First-principles data

Within AM05, ordered Ga0.8Al0.2P in R3m (remark: doubtful: it includes the strain energy of another functional's geometry) is found to have a ΔHf of -0.43 eV per atom.
Within MACE-MPA-0 (machine-learned potential), HfZrTiGeO8 in I-4 is found to have a ΔHf of -3.06 eV per atom.
Within PBE, Li2GeO3 (lithium metagermanate) in Cmc2_1 (remark: doubtful: it includes the strain energy of another functional's geometry) is found to have a ΔHf of -1.93 eV per atom.
Within PBEsol, AuInSn2 in P4/mmm is found to have a ΔHf of -0.07 eV per atom.
Within r²SCAN+D3(BJ), a freestanding sheet of Pd3P2S8 (palladium thiophosphate) in P-3m1 (1L) is found to have a ΔHf of -0.37 eV per atom.
A freestanding sheet of ScSbSe2Te in R3m (1L) was studied in SCAN (remark: doubtful: it includes the strain energy of another functional's geometry), where its ΔHf equals -0.84 eV per atom.
θ-Al2Cu in I4/mcm was studied in r²SCAN+D3(BJ) (remark: doubtful: it includes the strain energy of another functional's geometry), where its ΔHf equals -0.15 eV per atom. Experimentally, it has a formation enthalpy of -40.2 kJ/mol, or -0.139 eV/atom (θ).
ScAl3O6 in R3 was studied in LDA (remark: doubtful: it includes the strain energy of another functional's geometry), where its ΔHf equals -3.49 eV per atom.
Within PBEsol, MoCrAl in I4mm is found to have a ΔHf of -0.10 eV per atom.
Within PBE, NaLi2N3C3O3 in Cm is found to have a ΔHf of -1.01 eV per atom.
Within MACE-MPA-0 (machine-learned potential), ScInGa4Al2N8 in I-4m2 is found to have a ΔHf of -0.76 eV per atom.
Within r2SCAN, NbWTi2O8 in Pm is found to have a ΔHf of -2.83 eV per atom.
Within PBE, W4Al4Bi3Sb in Imm2 is found to have a ΔHf of 0.40 eV per atom.
ordered Sn0.5Si0.5C in P3m1 was studied in PET-OMat-S (machine-learned potential), where its ΔHf equals 0.42 eV per atom.
hexagonal Na3Bi in P63/mmc was studied in r2SCAN, where its ΔHf equals -0.40 eV per atom. In the lab, it shows a formation enthalpy of -190.5 kJ/mol.
FeNi3Si2 in Amm2 was studied in PBE (remark: doubtful: it includes the strain energy of another functional's geometry), where its ΔHf equals -0.33 eV per atom.